DFT results

* a bilayer of α-In2Se3-type Ga2Te3 (fourfold side up) on α-In2Se3-type Ga2Te3 (fourfold side down) midway between AbBcA BcAaB and AbBcA CaBbC stacking, sites lettered from the bottom, anions in capitals: optB86b-vdW (remark: not checked against measurements; rough, as the gap is nearly or fully closed; a layer's own planes slip at some shifts, so it may keep its form only by symmetry; sensitive to the choice of valence shells) spacing of the atomic planes bounding the van der Waals gap 2.950 Å
* bilayer of HfSSe (Se-Hf-S from the bottom) on HfSSe (S-Hf-Se from the bottom) in AbC AcB stacking, sites labeled bottom to top, uppercase for anions and lowercase for cations: DFT (LDA) (remark: not checked against measurements) spacing of the atomic planes bounding the van der Waals gap 2.974 Å, dipole potential step (upper vacuum relative to lower vacuum) 116.5 mV, rigid-layer shear mode frequency 13.7 cm-1, ω_LBM (rigid layers) 30.9 cm-1, ΔV (electrostatic potential averaged over atomic sites, top layer − bottom layer) 96.0 mV
* bilayer of SnSSe (S-Sn-Se from the bottom) on SnSSe (Se-Sn-S from the bottom) in AcB CbA stacking, sites labeled bottom to top, uppercase for anions and lowercase for cations: rev-vdW-DF2 (remark: not checked against measurements; sensitive to the choice of valence shells) spacing of the atomic planes bounding the van der Waals gap 2.997 Å